DFT results

| Compound | Space group | Theory | Result |
|---|---|---|---|
| Ta₂PtGa₃ | P6₃/mmc, #194 | r²SCAN | unscreened Drude ħω_p 3.19 eV; smallest principal value of unscreened ħω_p 2.93 eV; lowest plasmon energy 18.35 eV; αs (opaque sample) 46 %; fraction of daylight transmitted by a 10-nm-thick film 23 %; hyperbolic bandwidth 0.00 eV |
| W3Ni2N | P4132 | r²SCAN | unscreened Drude ħω_p 1.57 eV; αs (opaque sample) 39 %; fraction of daylight transmitted by a 10-nm-thick film 14 %; average interband contribution to Im(ε) in the 800–2500 nm range 51 |
| Y5CS4 | I4/mmm | r²SCAN | unscreened Drude ħω_p 4.47 eV; smallest principal value of unscreened ħω_p 3.13 eV; lowest plasmon energy 17.49 eV; αs (opaque sample) 48 %; fraction of daylight transmitted by a 10-nm-thick film 62 %; hyperbolic bandwidth 0.22 eV |
| Pd₄Pt₄Ga | I4/mmm, #139 | r²SCAN | unscreened Drude ħω_p 5.87 eV; smallest principal value of unscreened ħω_p 5.63 eV; plasmonic figure of merit −ε′/ε″ at 633 nm 0.89; αs (opaque sample) 25 %; fraction of daylight transmitted by a 10-nm-thick film 22 %; hyperbolic bandwidth 0.00 eV |
| La₄TeS₃ | P6₃/mmc, #194 | r²SCAN+rVV10 | unscreened Drude ħω_p 2.65 eV; smallest principal value of unscreened ħω_p 1.02 eV; lowest plasmon energy 2.14 eV; width of the transparent window on the high-energy side of the plasmon 0.00 eV; plasmonic figure of merit −ε′/ε″ at 633 nm 1.1; αs (opaque sample) 44 % |
| Ba₂Pt₆AsP | R3̄m, #166 | r²SCAN | unscreened Drude ħω_p 3.11 eV; smallest principal value of unscreened ħω_p 2.18 eV; lowest plasmon energy 11.67 eV; αs (opaque sample) 47 %; fraction of daylight transmitted by a 10-nm-thick film 29 %; hyperbolic bandwidth 0.00 eV |
| Mg₃Rh₄Si | R3̄m, #166 | r²SCAN | unscreened Drude ħω_p 5.50 eV; smallest principal value of unscreened ħω_p 5.42 eV; lowest plasmon energy 18.24 eV; plasmonic figure of merit −ε′/ε″ at 633 nm 0.23; αs (opaque sample) 39 %; fraction of daylight transmitted by a 10-nm-thick film 30 % |
| Y₃PdPt₂InSn₂ | Amm2, #38 | r²SCAN | unscreened Drude ħω_p 3.66 eV; smallest principal value of unscreened ħω_p 2.51 eV; lowest plasmon energy 13.87 eV; αs (opaque sample) 47 %; fraction of daylight transmitted by a 10-nm-thick film 25 %; hyperbolic bandwidth 0.08 eV |
| BaPtAu₃ | P6₃/mmc, #194 | r²SCAN | unscreened Drude ħω_p 3.53 eV; smallest principal value of unscreened ħω_p 2.87 eV; lowest plasmon energy 10.81 eV; αs (opaque sample) 52 %; fraction of daylight transmitted by a 10-nm-thick film 30 %; hyperbolic bandwidth 0.00 eV |
| YPt₆Ga₄ | P6̄m2, #187 | r²SCAN | unscreened Drude ħω_p 3.82 eV; smallest principal value of unscreened ħω_p 3.70 eV; lowest plasmon energy 15.52 eV; αs (opaque sample) 44 %; fraction of daylight transmitted by a 10-nm-thick film 24 %; hyperbolic bandwidth 0.00 eV |
| RbAu₂In₂ | C2/m, #12 | r²SCAN | unscreened Drude ħω_p 4.53 eV; smallest principal value of unscreened ħω_p 3.72 eV; lowest plasmon energy 7.64 eV; plasmonic figure of merit −ε′/ε″ at 633 nm 0.69; αs (opaque sample) 37 %; fraction of daylight transmitted by a 10-nm-thick film 38 % |
| Sc₃Cu | Immm, #71 | r²SCAN | unscreened Drude ħω_p 3.28 eV; smallest principal value of unscreened ħω_p 2.94 eV; lowest plasmon energy 12.87 eV; plasmonic figure of merit −ε′/ε″ at 633 nm 0.05; αs (opaque sample) 44 %; fraction of daylight transmitted by a 10-nm-thick film 32 % |
| Y3PdZn8 | R3m | r²SCAN | unscreened Drude ħω_p 3.51 eV; smallest principal value of unscreened ħω_p 3.21 eV; lowest plasmon energy 13.38 eV; plasmonic figure of merit −ε′/ε″ at 633 nm 0.32; αs (opaque sample) 38 %; fraction of daylight transmitted by a 10-nm-thick film 27 % |
| YMg3Ru | P21/m | r²SCAN | unscreened Drude ħω_p 3.36 eV; smallest principal value of unscreened ħω_p 2.95 eV; lowest plasmon energy 9.89 eV; plasmonic figure of merit −ε′/ε″ at 633 nm 0.34; αs (opaque sample) 35 %; fraction of daylight transmitted by a 10-nm-thick film 27 % |
| Mg₃NiRh₂In₃ | P6̄2m, #189 | r²SCAN | unscreened Drude ħω_p 4.99 eV; smallest principal value of unscreened ħω_p 3.89 eV; lowest plasmon energy 13.42 eV; plasmonic figure of merit −ε′/ε″ at 633 nm 0.48; αs (opaque sample) 34 %; fraction of daylight transmitted by a 10-nm-thick film 32 % |
| Tm₄Ni₁₃C₄ | Cmmm, #65 | r²SCAN | unscreened Drude ħω_p 2.17 eV; smallest principal value of unscreened ħω_p 1.92 eV; lowest plasmon energy 11.89 eV; plasmonic figure of merit −ε′/ε″ at 633 nm 0.04; αs (opaque sample) 44 %; fraction of daylight transmitted by a 10-nm-thick film 27 % |
| BaPt4Bi12 | Im-3 | r²SCAN+rVV10 | unscreened Drude ħω_p 3.70 eV; lowest plasmon energy 12.40 eV; plasmonic figure of merit −ε′/ε″ at 633 nm 0.25; αs (opaque sample) 36 %; fraction of daylight transmitted by a 10-nm-thick film 21 %; average interband contribution to Im(ε) in the 800–2500 nm range 40 |
| K₃Ag₂PbCl₉ | P3̄m1, #164 | r²SCAN+rVV10 | unscreened Drude ħω_p 1.81 eV; smallest principal value of unscreened ħω_p 1.56 eV; lowest plasmon energy 2.05 eV; width of the transparent window on the high-energy side of the plasmon 2.84 eV; plasmonic figure of merit −ε′/ε″ at 633 nm 0.25; αs (opaque sample) 73 % |
| Sc₆Se₅ | C2/m, #12 | r²SCAN | unscreened Drude ħω_p 2.26 eV; smallest principal value of unscreened ħω_p 2.20 eV; lowest plasmon energy 11.98 eV; plasmonic figure of merit −ε′/ε″ at 633 nm 0.86; αs (opaque sample) 40 %; fraction of daylight transmitted by a 10-nm-thick film 53 % |
| MgZr2TiC | P4/mmm | r²SCAN | unscreened Drude ħω_p 1.73 eV; smallest principal value of unscreened ħω_p 1.43 eV; lowest plasmon energy 15.92 eV; αs (opaque sample) 49 %; fraction of daylight transmitted by a 10-nm-thick film 25 %; hyperbolic bandwidth 0.00 eV |
| HfV3C2As2 | P3m1 | r²SCAN | unscreened Drude ħω_p 3.04 eV; lowest plasmon energy 21.78 eV; plasmonic figure of merit −ε′/ε″ at 633 nm 0.07; αs (opaque sample) 44 %; fraction of daylight transmitted by a 10-nm-thick film 26 %; hyperbolic bandwidth 0.00 eV |
| La₆YMg₅ | Cmmm, #65 | r²SCAN | unscreened Drude ħω_p 2.29 eV; smallest principal value of unscreened ħω_p 2.17 eV; lowest plasmon energy 10.37 eV; plasmonic figure of merit −ε′/ε″ at 633 nm 0.49; αs (opaque sample) 38 %; fraction of daylight transmitted by a 10-nm-thick film 29 % |
| HfNb₂Zn | P4/mmm, #123 | r²SCAN | unscreened Drude ħω_p 4.45 eV; lowest plasmon energy 18.02 eV; plasmonic figure of merit −ε′/ε″ at 633 nm 0.12; αs (opaque sample) 37 %; fraction of daylight transmitted by a 10-nm-thick film 19 %; hyperbolic bandwidth 0.00 eV |
| TbMnSi | Pnma, #62 | r²SCAN | unscreened Drude ħω_p 1.84 eV; smallest principal value of unscreened ħω_p 1.53 eV; lowest plasmon energy 15.73 eV; αs (opaque sample) 50 %; fraction of daylight transmitted by a 10-nm-thick film 28 %; hyperbolic bandwidth 0.00 eV |